Computed values

[HSE06] β-Si3N4 in P63/m, interstitial Fe, in its lowest form at each charge (remark: the supercell may bias an open shell's anisotropy; not checked against measurements): shift of the defect formation energy on -1.5% hydrostatic volume change, q = +1, Fermi level pinned at the valence band maximum = 43 meV, shift of the defect formation energy on +1.5% hydrostatic volume change, q = +1, Fermi level pinned at the valence band maximum = -41 meV, formation energy at -2% (001) biaxial strain relative to the unstrained crystal, charge state +1, Fermi level at the valence band maximum = 87 meV, formation energy at +2% (001) biaxial strain relative to the unstrained crystal, charge state +1, Fermi level at the valence band maximum = -57 meV, change in defect formation energy at -1% strain under uniaxial stress along [100] for charge state +1, most favorable orientation, Fermi level at the VBM = 14 meV, change in defect formation energy at +1% strain under uniaxial stress along [100] for charge state +1, most favorable orientation, Fermi level at the VBM = -7 meV